DFT results

- second intermediate in the aqueous cleavage of the Si-As bond of SiF3-AsH2 (a cluster model of arsenic-doped silicon) by F⁻, 3 further explicit waters, etchant at 1 mol/L, associative path; at this point: adduct: ωB97M-V/SMD//B3LYP-D4 Wiberg bond order between the central Si and the leaving As 0.75, q_IAO(central Si) 1.76 e, intrinsic atomic orbital (IAO) charge of the departing arsenic -0.27 e, new-bond Si–O Wiberg index 0.36
- bilayer of BiTeI (Te-Bi-I from the bottom) in AbC AbC stacking, sites lettered from the bottom, anions in capitals: LDA (remark: not checked against measurements) interlayer gap Δz between the interfacial atomic planes 2.969 Å, potential step (top vacuum minus bottom vacuum) -675.5 mV, interlayer shear mode frequency in the rigid-layer approximation 14.9 cm^-1, interlayer breathing mode frequency in the rigid-layer approximation 24.2 cm^-1
- unsupported 8-cation-layer Hf0.5Zr0.5O2 (210) slab cleaved from the antipolar Pbca phase, indexed on a 10.0 × 5.2 × 5.1 Å cell, Hf and Zr in alternate planes, with 6 H2O taken up on each face per 73 Å² cell: one-shot HSE06 on r²SCAN+rVV10 orbitals and geometries (remark: not checked against measurements; sensitive to the arrangement of H; the k-mesh can miss a band edge) IE (higher-E_vac face) 7.17 eV, ionisation potential referenced to the lower of the two faces' vacuum levels 7.02 eV, depth of the conduction band minimum below the higher of the two surface vacuum levels 1.36 eV, electron affinity of the surface with the lower vacuum level 1.21 eV, calculated bandgap energy (counting any surface states) 5.81 eV
- an extra In atom in hydrogenated amorphous silicon carbonitride (SiCN:H) with 21% H, charge +3, Fermi level at mid-gap, mean over cells' lowest sites: r2SCAN (remark: not checked against measurements; the glass is a bond-switching model; the guest binds to a flaw of the glass in some cells; the glass settled further in some cells) solution energy relative to bulk In 3.97 eV, solution energy relative to a free indium atom 1.57 eV
- monoclinic HfO2 (space group P2_1/c, no. 14), Y-Ti pair (Y_Hf–Ti_Hf), charge 0, spin 1/2, about C1 symmetry, nucleus: Y with 7 O at 2.15 to 2.46 Å, part of the defect, 4.54 Å from the atom with the most spin: r²SCAN on HSE06 geometries (remark: a lower, rearranged state exists) net spin within the atom's Voronoi cell 0.006 electrons
- cleavage of adsorbed cyclo[CH(SiI)CHCHCHCH] into adsorbed cyclopentadienyl and adsorbed SiI on the Si-terminated Mo5Si3(110) surface: harmonic transition-state theory on optB88-vdW//rev-vdW-DF2 (remark: the same calculation in rev-vdW-DF2 missed its lab check on barriers; a bond is so stretched that an adsorbate may be little more than its pieces; the barrier may be far too high, as the path may not begin at the reactant's lowest pose) log10(k1/s⁻¹), forward step, T = 200 °C 7.9, log10(k1/s⁻¹), forward step, T = 300 °C 9.0, log10(k1/s⁻¹), forward step, T = 400 °C 9.8
- BPSG with an atomic ratio B:P:Si = 3:2:14 (modeled as Si28B6P4O75), reaction P-O + HBr → P-Br + H-O of one molecule with one P-O bond, at one 1.58 Å bond picked as typical, with the attacked P bonded to 4 O, and the leaving O to 1 B and 1 P at an angle of 140° to the bond, at the transition state: r²SCAN+rVV10 (remark: the glass is a bond-switching model; the highest of 2 saddles) imag. freq. (rest of host fixed) 1324 cm^-1, P–O distance (attacked atom to leaving atom) 2.00 Å, P–Br distance (attacked atom to the molecule's Br) 2.31 Å, distance between the Br of the molecule and the transferred H 2.99 Å, r(leaving O···transferred H) 1.26 Å
- Si0.5Ge0.5(100)-(2×1), with one H on each dimer atom, band of the Hf-N stretch of N bonded to two C and Hf (mixed with the rock of CH3 bonded to C; 2 modes per cell) at the reacting site after the step Si-H* + Hf(NEtMe)4 → Si-Hf(NEtMe)3* + HNEtMe, 1.2 nm² cell: r²SCAN+rVV10 (remark: one random arrangement of the alloy; the product may have lower forms) average length of the bonds undergoing the stretching vibration 2.006 Å, interatomic force constant along the bond axis, from the Cartesian Hessian 20.2 eV/Å², contribution of the assigned motion to the band 31 %